First-principles data

α-cristobalite SiO2(101) surface with 4.9 NH2/nm², band of the antisymmetric N-H stretch of weakly hydrogen-bonded NH2 bonded to Si (one mode per cell) at the reacting site before the step N-H* + SiMe3(NMe2) → N-SiMe3* + HNMe2, cell area 1.6 nm² by r2SCAN+rVV10 (remark: such values missed their lab check in r2SCAN+rVV10; one of several forms of this termination; rough for a hydrogen-bonded group) => ν_anh (Morse estimate) 3452 cm^-1
(0001) face of beta-Si3N4 carrying 6.0 NH2 sites and 6.0 NH sites per nm², band of the symmetric N-H stretch of weakly hydrogen-bonded NH2 bonded to Si (2 modes per cell) at the reacting site after the step N-MoF5* + N2H4 → N-MoF4(NHNH2)* + HF (earlier: MoF6 binds at N-H and loses F as HF; one surface proton had also moved), cell area 1.5 nm² by r2SCAN+rVV10 (remark: such values missed their lab check in r2SCAN+rVV10; the product may have lower forms; rough for a hydrogen-bonded group) => ν_anh (Morse estimate) 3342 cm^-1